First-principles data

Compound & System & Method & Remark & E$_{seg}$ relative to a substitutional site in bulk Mo (negative if bound) [eV] \\
\hline
Ag-doped Σ11 (332)[1$\bar{1}$0] symmetric tilt grain boundary in bcc Mo & X_Mo substitutional at the GB, distance to GB plane 3.8 Å, one X atom per 0.93 nm² & r2SCAN meta-GGA & this method missed its lab check & -0.30 \\